Computed values

We ran DFT-r2SCAN on tetragonal Os$_{2}$BaB$_{2}$ (#139) and found that its energy above competing phases is -23 meV/atom and its states at Fermi level is 0.72 per eV per atom.